{"formula": "the reaction MoH2Cp2* → MoH2(cyclo[CCHCHCHCH])(Cp)* + H* on Si-terminated tetragonal MoSi2(112) precovered with 7.3 H per nm²", "case": "1.65 nm² cell", "xc": "RPBE//rev-vdW-DF2", "remark": "the surface itself rearranges", "activation barrier from the adsorbed reactant [eV]": 1.45}
{"formula": "surface reaction AlClF* → AlCl* + F* on aluminum-terminated D023-ZrAl3(110)", "xc": "RPBE//rev-vdW-DF2", "activation barrier from the adsorbed reactant [eV]": 0.47}
{"formula": "bond scission of adsorbed H2O that gives OH* and H* on rhodium (100)", "xc": "r²SCAN+rVV10//rev-vdW-DF2", "remark": "the same calculation in rev-vdW-DF2 missed its lab check", "activation barrier from the adsorbed reactant [eV]": 0.60, "energy of the transition state relative to the gas-phase reactant [eV]": -0.06}
{"formula": "the reaction NH3* → NH2* + H* on Mo(321) precovered with 2.7 CH2CHCH2 per nm²", "case": "1.11 nm² cell", "xc": "rev-vdW-DF2", "remark": "this method missed its lab check on clean surfaces' barriers", "activation barrier from the adsorbed reactant [eV]": 0.59, "reverse activation barrier from the separately adsorbed products [eV]": 1.87, "energy of the transition state less that on the clean surface, both relative to the gas [eV]": 0.29}
{"formula": "reaction Ru(CH3)Cp(CO)2* → Ru(CH2)Cp(CO)2* + H* on Ru(0001) precovered with 10.1 O per nm²", "case": "slab cell with a surface area of 1.59 nm²", "xc": "optB88-vdW//rev-vdW-DF2", "remark": "the same calculation in rev-vdW-DF2 missed its lab check on clean surfaces' barriers", "activation barrier from the adsorbed reactant [eV]": 1.38}
{"formula": "surface reaction SiH3Cl_ad → SiH3_ad + Cl_ad on Si-terminated NbSi2(10-12) in the presence of 5.2 coadsorbed I per nm²", "case": "slab cell with a surface area of 1.53 nm²", "xc": "rev-vdW-DF2", "remark": "this method missed its lab check on clean surfaces' barriers; the saddle has no imaginary mode on a rigid slab; the surface itself rearranges; the layer rearranges into a higher form than its reference, and a lower one may exist", "activation barrier from the adsorbed reactant [eV]": 0.31, "energy of the transition state relative to the gas-phase reactant [eV]": -0.16}
{"formula": "the reaction CH3CH(CH3)NC(CH3)NC(CH3)CH3* → CH3CH(CH2)NC(CH3)NC(CH3)CH3* + H* on Al-terminated NiAl(100)", "xc": "rev-vdW-DF2", "remark": "this method missed its lab check", "activation barrier from the adsorbed reactant [eV]": 1.12, "energy of the transition state relative to the gas-phase reactant [eV]": -2.44}
{"formula": "SiHCl3* → SiCl3* + H* step on Co/Si-terminated CoSi(100) carrying 3.2 preadsorbed N,N'-dimethylacetamidinate (Me-amd) ligands per nm²", "case": "1.56 nm² cell, Me-amd: N,N'-dimethylacetamidinate", "xc": "optB88-vdW//rev-vdW-DF2", "remark": "the same calculation in rev-vdW-DF2 missed its lab check on clean surfaces' barriers; the layer has a lower arrangement that the search missed; a lower path may have been missed; the saddle is mainly another motion than the bond's breaking", "activation barrier from the adsorbed reactant [eV]": 0.72, "energy of the transition state relative to the gas-phase reactant [eV]": -0.01}
{"formula": "the reaction SiHCl3* → SiHCl2* + Cl* on Ni-terminated δ-Ni2Si(100) (axes b < a < c) precovered with 5.7 Cl per nm²", "case": "1.05 nm² cell", "xc": "optB88-vdW//rev-vdW-DF2", "remark": "the same calculation in rev-vdW-DF2 missed its lab check on clean surfaces' barriers; the barrier may be too high, as the path starts above the reactants' lowest state", "activation barrier from the adsorbed reactant [eV]": 0.86, "energy of the transition state relative to the gas-phase reactant [eV]": -0.07, "energy of the transition state less that on the clean surface, both relative to the gas [eV]": 1.17}
{"formula": "reaction TiCp2* → Ti(Cp)* + (Cp)* on Si/Ti-terminated C54-TiSi2(131) (axes a < b < c)", "xc": "RPBE//rev-vdW-DF2", "remark": "an adsorbate's ring lies on the surface, and has nearly left its metal", "activation barrier from the adsorbed reactant [eV]": 0.60}
{"formula": "the reaction SiH3N(C(CH3)(NCH(CH3)2))(CH(CH3)2)* → SiH2N(C(CH3)(NCH(CH3)2))(CH(CH3)2)* + H* on Ni/Si-terminated NiSi(111)", "xc": "optB88-vdW//rev-vdW-DF2", "remark": "the same calculation in rev-vdW-DF2 missed its lab check; a lower, chelated state may have been missed", "activation barrier from the adsorbed reactant [eV]": 0.33}
{"formula": "WOCl4(a) → WCl4(a) + O(a) on Si-terminated t-WSi2(112) predosed to a coverage of 5.6 I atoms/nm²", "case": "slab cell with a surface area of 1.24 nm²", "xc": "RPBE//rev-vdW-DF2", "remark": "the surface itself rearranges; the layer rearranges into a higher form than its reference, and a lower one may exist; the layer has a lower arrangement that the search missed; the barrier may be too high, as the path starts above the reactants' lowest state; may include a further rebuilding of the surface; the reactant is unbound in this method, so this means little", "activation barrier from the adsorbed reactant [eV]": 0.95}
{"formula": "*CH3CH2CH2 → *CH3CHCH2 + *H on the Co/Si-terminated CoSi2(110) facet", "xc": "rev-vdW-DF2", "remark": "this method missed its lab check", "activation barrier from the adsorbed reactant [eV]": 0.69}
{"formula": "the reaction SiBr2I2* → SiBr2I* + I* on Si-terminated Mo5Si3(110)", "xc": "r²SCAN+rVV10//rev-vdW-DF2", "remark": "the same calculation in rev-vdW-DF2 missed its lab check; a much lower path may exist; DFT didn't follow the whole path", "activation barrier from the adsorbed reactant [eV]": 1.75, "energy of the transition state relative to the gas-phase reactant [eV]": -0.67}
{"formula": "the reaction HCO* → CO* + H* on Si/Ti-terminated Ti5Si3(0001)", "xc": "optB88-vdW//rev-vdW-DF2", "remark": "the same calculation in rev-vdW-DF2 missed its lab check; the program warned about an electronic state", "activation barrier from the adsorbed reactant [eV]": 1.12}
{"formula": "the reaction Ru(acac)2(CO)2* → Ru(acac)(CO)2* + acac* on Al-terminated RuAl(100) precovered with 4.3 C2H5 per nm²", "case": "1.61 nm² cell, acac: acetylacetonate", "xc": "RPBE//rev-vdW-DF2", "remark": "only an estimate, as no saddle converged; the reactant is unbound in this method, so this means little; the top lies below the separated reactants or products", "activation barrier from the adsorbed reactant [eV]": -1.28}
{"formula": "the reaction Ti(CH3)Cl3* → Ti(CH3)Cl2* + Cl* on Al-terminated Al3Ti(110)", "xc": "optB88-vdW//rev-vdW-DF2", "remark": "the same calculation in rev-vdW-DF2 missed its lab check", "activation barrier from the adsorbed reactant [eV]": 0.54, "energy of the transition state relative to the gas-phase reactant [eV]": -1.71}
{"formula": "the reaction AlH(CH3)2* → Al(CH3)2* + H* on Al/Rh-terminated RhAl(110) precovered with 15.8 Rh per nm²", "case": "1.01 nm² cell", "xc": "rev-vdW-DF2", "remark": "this method missed its lab check on clean surfaces' barriers; a bond is so stretched that an adsorbate may be little more than its pieces; a pose with a barely broken bond is lower; an adsorbed state may be short-lived; it may split as it lands; the top lies below the separated reactants or products", "activation barrier from the adsorbed reactant [eV]": 0.03}
{"formula": "bond scission of adsorbed CH2C(O)CHC(CH)O that gives CHC(O)CHC(CH)O* and H* on iridium (100)", "xc": "rev-vdW-DF2", "remark": "this method missed its lab check", "activation barrier from the adsorbed reactant [eV]": 0.56}
{"formula": "Hf(HCl)NCl3* formation from Hf(NH)Cl4* on Hf/N-terminated HfN(100)", "xc": "r²SCAN+rVV10//rev-vdW-DF2", "remark": "the same calculation in rev-vdW-DF2 missed its lab check; a lower path, on which other bonds change too, may exist; only an estimate, as no saddle converged", "activation barrier from the adsorbed reactant [eV]": 3.99}
{"formula": "reaction Al(iPr-amd)(C2H5)2* → Al(iPr-amd)(C2H5)* + C2H5* on Al/Cu-terminated θ-CuAl2(101)", "case": "iPr-amd: N,N'-diisopropylacetamidinate", "xc": "r²SCAN+rVV10//rev-vdW-DF2", "remark": "the same calculation in rev-vdW-DF2 missed its lab check", "activation barrier from the adsorbed reactant [eV]": 0.19, "energy of the transition state relative to the gas-phase reactant [eV]": -0.99}
{"formula": "the reaction Al(dmap)Cl* → AlCl* + dmap* on Al-terminated Ni2Al3(10-11)", "case": "dmap: 1-dimethylamino-2-propoxide", "xc": "r²SCAN+rVV10//rev-vdW-DF2", "remark": "the same calculation in rev-vdW-DF2 missed its lab check; DFT didn't follow the whole path", "activation barrier from the adsorbed reactant [eV]": 1.42}
{"formula": "the reaction AlI4* → AlI3* + I* on Al/Cu-terminated η2-CuAl(001) (axes b < c < a)", "xc": "RPBE//rev-vdW-DF2", "activation barrier from the adsorbed reactant [eV]": 0.03}
{"formula": "reaction Si2H6* → 2 SiH3* on Si-terminated TaSi2(10-12) precovered with 7.9 CH3O per nm²", "case": "slab cell with a surface area of 1.53 nm²", "xc": "optB88-vdW//rev-vdW-DF2", "remark": "the same calculation in rev-vdW-DF2 missed its lab check on clean surfaces' barriers; the surface itself rearranges; the layer rearranges into a lower form than its reference; an adsorbed state may be short-lived; it may split as it lands; the layer has a lower arrangement that the search missed; counts from the reactant's rearranged layer; the top may be too high, as its layer is in a higher form than the reactant's; the search may have missed a lower arrangement of the layer; may include a further rebuilding of the surface", "activation barrier from the adsorbed reactant [eV]": 2.18}